First-principles data

Formula & Space group & Case & Theory & Remark & Result \\
\hline
MgH$_2$ (110) [P4$_2$/mnm] on WSe$_2$ (0001) [P6$_3$/mmc] & - & - & r2SCAN+rVV10 & - & W$_{sep}$ 0.259 J/m²; smallest cross-interface atomic separation 2.80 Å; interface dipole barrier 0.0388 eV \\
Mg2ZnSe2S & Cmc21 & (100) surface & r2SCAN meta-GGA & - & surface formation energy 0.49 J/m² \\
Cu$_2$SiS$_3$ (010) [Cc] on InSb (110) [F-43m] & - & - & r2SCAN+rVV10 & - & W$_{sep}$ 0.381 J/m²; smallest cross-interface atomic separation 2.60 Å; interface dipole barrier 0.885 eV \\
PtSn$_2$ (110) [Fm-3m] on CuAl$_2$ (211) [I4/mcm] & - & - & r2SCAN+rVV10 & - & W$_{sep}$ 1.64 J/m²; smallest cross-interface atomic separation 2.53 Å; work function difference (film minus the substrate) 0.161 eV \\
Bi$_2$TeO$_6$ (110) [Cmce] on top of Si$_3$Ge (210) [P-4m2] [diamond structure (310)] & - & - & r2SCAN+rVV10 with HSE06 band edges & - & valence band lineup (film measured from the substrate) -2.51 eV; conduction band lineup (film measured from the substrate) -0.371 eV \\
AlTi$_4$N$_3$ (0001) [P6$_3$/mmc] on Ge$_2$Sb$_2$Te$_5$ (0001) [P-3m1] & - & - & r2SCAN+rVV10 & this method failed a lab check: work of separation & W$_{sep}$ 1.97 J/m² \\
YNiOs & Imma & partner: Cu(111), face: (1 0 1) & r2SCAN+rVV10 & - & r2SCAN+rVV10 work of adhesion W$_{ad}$ with Cu(111) 3.97 J/m² \\
Pna21 MgGeN2(100) on I4/mmm Li2CN2(101) & - & - & r2SCAN+rVV10 & - & W$_{sep}$ 1.06 J/m²; smallest cross-interface atomic separation 1.82 Å; interface dipole barrier 2.41 eV \\
HfIr$_3$ (100) [Pm-3m] on HoN (100) [Fm-3m] & - & - & r2SCAN+rVV10 & this method failed a lab check: work of separation & W$_{sep}$ 2.31 J/m² \\
Cu (111) [Fm-3m] on VB (010) [Cmcm] & - & - & r2SCAN+rVV10 & - & W$_{sep}$ 3.82 J/m²; smallest cross-interface atomic separation 2.37 Å \\
Mg$_3$La/HfO$_2$ interface & - & - & r2SCAN with HSE06 band edges & a learned potential made the glass; doubtful & p-type barrier height 4.65 eV \\
Au (111)–InSe monolayer interface & - & - & r2SCAN+rVV10 with HSE06 band edges & this method failed a lab check: a barrier's change between two contacts, against spectra & n-type barrier height 0.448 eV; p-type barrier height 1.96 eV \\
BaSnS$_3$ & Pnma & - & r2SCAN+rVV10 & - & G 30 GPa; elastic modulus 76 GPa \\
SrSnO$_3$ (010) [Pnma] on BiOBr (001) [P4/nmm] & - & - & r2SCAN+rVV10 & - & W$_{sep}$ 0.420 J/m²; smallest cross-interface atomic separation 3.05 Å; interface dipole barrier 0.781 eV \\
Ga$_2$O$_3$ (100) [C2/m] on top of CdSnP$_2$ (100) [I-42d], coincidence cell 2 & - & - & r2SCAN+rVV10 with HSE06 band edges & - & valence band lineup (film measured from the substrate) -3.11 eV; conduction band lineup (film measured from the substrate) -0.142 eV \\
Ni (111) bonded to spinel-type ZnGa$_2$O$_4$ (001) & - & - & r2SCAN+rVV10 & this method failed a lab check: a work of adhesion's change between two substrates & W$_{sep}$ 1.50 J/m²; W$_{ad}$ (capped at 2γ_metal) 1.50 J/m²; contact angle 113 degrees \\